{"compound": "m-hafnia", "system": "Te_O, charge -1, spin 1/2, on the O site with 3 Hf at a mean 2.08 Å, about C1 symmetry, nucleus: Hf with 7 O at 2.05 to 2.28 Å, 5.45 Å from the atom with the most spin", "method": "r2SCAN on HSE06 geometries", "remark": "hardly checked against measurements for such a metal; the orbital term is left out, and may be large; the isotropic part lacks core polarization", "isotropic ¹⁷⁷Hf hyperfine coupling a [MHz]": 8.49, "axial ¹⁷⁷Hf hyperfine coupling b (A∥ = a + 2b) [MHz]": -0.25}